Computed values

[AM05] In₂PbFeCl₆ (No. 148), uniaxial [112̄0] strain of -1.6%: DOS near EF (about ±0.2 eV) = 0.756 states/eV per atom, spin polarization around the Fermi energy = -100 %, largest local spin magnetic moment μ_spin = 3.458 Bohr magnetons
[HSE06+D3(BJ)] C₆Br₆ (No. 14) (remark: doubtful: it includes the strain energy of another functional's geometry): E_f = 0.07 eV per atom